Calculations on Si on Hf's site near the interface of amorphous HfO2 on amorphous In3GaZn2O8 (1.5 Å into the amorphous HfO2 from interface 1, at a site bonded to 6 O) with HISS (remark: one site in one model; shallow levels aren't counted) yield a stable charge across the gap of amorphous In3GaZn2O8 of 0.00 e.